formula  space group  system  method  remark  average electron effective mass [m_0]  experiment
orthorhombic CsMg3ZnPAs2  Pmm2  -1% biaxial strain in the (010) plane  DFT-HSE06  -  0.32  -
CdGa4P4Se  R3m  -  AK13  -  0.24  -
cubic NaAg2AlF6  Fm-3m  at 1.5 GPa  PBEsol+D3(BJ)  -  0.45  -
InAlTe2  Cm  -  SCAN  -  0.30  -
cubic carbon ditelluride (CTe2)  Pa-3  -  HSE06+D3  -  1.74  -
C5H5NO3S  P21/c  at 6 GPa  HSE06+D3  -  1.51  -
monoclinic HfZr3Se12  Cm  -1.5% uniaxial strain along [010]  DFT-r2SCAN  -  0.44  -
trigonal InAl3N2P2  P3m1  -  LAK  -  0.20  -
tetragonal Mg2SeS  P-4m2  -1% uniaxial strain along [100]  DFT (LDA)  -  0.23  -
LuAgS2  I41md  at 6 GPa  DFT-PBEsol  doubtful: the result may have an error that comes from the set-up or the analysis  0.36  -
CdPbSSe  R3m  -  DFT (LDA)  -  0.20  -
orthorhombic tantalum(V) nitride (Ta3N5)  Cmcm  -  WC  -  0.39  -
cubic Li2MoSe4  Fd-3m  -  PBEsol+U  -  0.46  -
thiourea (CH4N2S) phase VI  Pnma  at 4 GPa  rVV10  -  1.67  -
tetragonal KAu2P  I-42d  +1.5% biaxial strain in the (001) plane, other dimensions held  DFT-HSE06  doubtful  0.22  -
orthorhombic K2TaNbO6  Imm2  -  DFT-r2SCAN  -  0.48  -
triclinic C8H6N2O2S4  P-1  at 1.5 GPa  r²SCAN+D3(BJ)  -  0.80  -
TlVF8  Amm2  -1% uniaxial strain along [001]  rSCAN  -  0.59  -
tetragonal Na3NbO8  I-42m  -  DFT-r2SCAN  -  2.47  -
triclinic In2AlGaSe6  P1  +2.25% uniaxial strain along [001]  DFT-r2SCAN  -  0.19  -
trigonal SnPt2S3Se3  P3m1  -  DFT (LDA)  -  0.45  -
K2SF2Cl4  I4/mmm  -  DFT-r2SCAN  -  0.81  -
willemite-II silicon nitride  -  -  DFT-r2SCAN  -  0.60  Si3N4 (amorphous): electron mass = 0.5 m_e (film, approximate value)
monoclinic C4H4N6S2  C2/c  at 8 GPa  DFT (LDA)  doubtful  2.71  -
triclinic C6H5BrN2  P-1  -  DFT (LDA)  doubtful  5.82  -
cinnabar (mercury sulfide)  P3_221  -  rev-vdW-DF2  doubtful: two programs disagree under rev-vdW-DF2  0.76  HgS (zinc blende, F-43m): electron mass = 0.05 m_e
trigonal silicon carbide (SiC)  P3m1  +2% uniaxial strain along [1-100]  mBJ  -  0.40  unstrained SiC (alpha, wurtzite, P63mc): electron mass = 0.6 m_e (300 K)
C6H4ClNO  P21  -  DFT (LDA)  doubtful  3.26  -
Pb2LiCuS2F2  P-4m2  -3.6% biaxial strain in the (001) plane  DFT-PBEsol  -  0.31  -
TlH2N  P21/m  -  rev-vdW-DF2  -  0.34  -
CsY2TlTe4  P-6m2  +2.4% biaxial strain in the (0001) plane  AM05  -  0.56  -
monoclinic Ga2Al4Sb5As  Cm  -  DFT-PBEsol  -  0.07  -